Calculated properties

a learned potential, Reuss's bound at 300 K, on a structure that the potential relaxed and DFT didn't gives B19 IrW a Reuss-averaged bulk modulus BR at 300 K (ML potential) of 346.1 GPa.